| formula | symmetry | functional | total DOS at the Fermi energy calculated with SOC [per eV per atom] |
|---|---|---|---|
| Pd<sub>5</sub>AuAs | P4/mmm | DFT (r2SCAN) | 0.43 |